DFT results

1. zinc diselenite (ZnSe2O5) in C2/c, No. 15, on the lattice of CdSe2O5: DFT (PBEsol) hole effective mass (harmonic mean over directions) 2.774 m₀
2. tin platinum sulfide (SnPtS4) in P2/m, No. 10, -0.5% biaxial strain in the (100) plane: PBE+D3(BJ) (remark: without LO-TO splitting) maximum zone-center phonon frequency (no LO-TO splitting) 334 1/cm
3. germanium monoselenide (GeSe), sheet, +3% biaxial strain in its plane: DFT (PBE) calculated lowest direct band-gap energy E_dir 1.350 eV
4. cesium cadmium lead iodide (Cs2CdPbI6) in Fm-3m, No. 225: PET-MAD-S 1.6 (machine-learned potential) enthalpy of formation -1.30 eV atom⁻¹
5. copper(II) stannate (CuSnO3) in R32, No. 155: DFT (PBEsol) calculated band gap 0.00 eV
6. BN, sheet, +2.4% uniaxial strain along a shortest lattice vector, other dimensions held: Tersoff (force field) strain energy per atom 13.04 meV/atom, σ_2D (uniaxial, tensile positive) 6.339 N/m
7. Ge9C in R3m, No. 160: PET-MAD-S 1.6 (machine-learned potential) average volume per atom 20.7 A^3/atom
8. ordered Zr0.5Ti0.5Ge in Pmn21, No. 31: vdW-DF-C09 DOS near E_F (about ±0.2 eV) 0.284 states/eV per atom
9. zirconium niobium silicide (ZrNb3Si4) in Pm, No. 6: PET-OMat-S (machine-learned potential) enthalpy of formation -0.66 eV atom⁻¹
10. monoclinic cupric fluoride in P21/c, No. 14, -4.5% uniaxial strain along [001], other dimensions held: r2SCAN meta-GGA (remark: not the ground state) net magnetic moment μ 0.33 μB per atom
11. Mn3AsC in Pm-3m: DFT (PBE) (remark: not the ground state; doubtful) enthalpy of formation 0.01 eV atom⁻¹
12. PbSiN2 in R3m, No. 160: PET-MAD-S 1.6+D3(BJ) (machine-learned potential) (remark: without LO-TO splitting) maximum zone-center phonon frequency (no LO-TO splitting) 947 1/cm